First-principles data

At the a learned potential (on structures that it relaxed and DFT didn't) level, B1 NbC (ion: Cu, by: interstitial, directions: 3) shows a MLIP copper interstitial migration energy for three-dimensional diffusion of 2.04 eV.